First-principles data

We ran r2SCAN ΔSCF on an In atom (with a share of the trapped electrons; neighbours O at 2.06 and 2.14 Å; nearest metal Zn at 2.56 Å; 2.48 Å from the defect) at an O vacancy holding one H (charge -1; as H on metal; the missing O was bonded to 2 In and 1 Ga; nearest metals Ga at 2.0 Å, In at 2.6 Å, In at 2.9 Å, Ga at 2.9 Å and Zn at 3.3 Å) in low-density a-InGaZnO₄ (ρ = 5.53 g/cm³) (remark: not checked against measurements; a learned potential made the glass; metals trap two of the electrons, and in HSE06 such forms are almost never as stable as charge +1; without the cell's charged background, about 0.2 eV higher per unit of positive charge) and found that its In 3d core-level shift (CLS) from the mean In binding energy in the pristine film is -0.27 eV.